DFT results

When the band of the umbrella of CH3 bonded to C (4 modes per cell) at the reacting site after the step SiH3(NiPr2) → SiH3* + NiPr2* on bare Ru(0001) (1.0 nm² cell) is calculated with rev-vdW-DF2 (remark: not checked against measurements; the product may have lower forms), the IR intensity per cell from the dynamic dipole normal to the surface is 6.2 km/mol. When the band of the bend of OH bonded to Si (mixed with the motion of the slab's own bonds; the lower in wavenumber of 2 such; one mode per cell) at the reacting site before the step O-H* + Si2Cl6 → O-Si(SiCl3)Cl2* + HCl (SiCl3 = trichlorosilyl) on amorphous SiO₂ surface with 4.1 OH groups per nm² (supercell cross-section 1.5 nm²) is calculated with PBEsol (remark: not checked against measurements; one small patch, and a learned potential made the glass; less sure, as it couples to atoms that were held), the IR intensity per cell from the dynamic dipole normal to the surface is 21 km/mol. When the band of the antisymmetric As-H stretch of AsH2 bonded to Si (one mode per cell) at the reacting site after the step AsH3(g) → AsH2* + H* (at an adatom and the nearest rest atom (bare Si and bare Si)) on adsorbate-free Si(111)-2×2 surface with adatoms (supercell cross-section 1.5 nm²) is calculated with rev-vdW-DF2 (remark: not checked against measurements; the product may have lower forms), the IR intensity per cell from the dynamic dipole normal to the surface is 0.0 km/mol. When the band of the C-C stretch of CH2 bonded to C and Si (mixed with the C-C stretch of CH3 bonded to C; rock of CH3 bonded to C; the lower in wavenumber of 2 such; one mode per cell) at the reacting site after the step O-H* + Si(nPr)Cl3 → O-Si(nPr)Cl2* + HCl on hydroxylated monoclinic HfO₂(1̄11) slab carrying 2.3 bridging and 2.3 terminal OH groups per square nanometer (supercell cross-section 1.3 nm²) is calculated with r2SCAN+rVV10 (remark: not checked against measurements; the product may have lower forms), the IR intensity per cell from the dynamic dipole normal to the surface is 12 km/mol.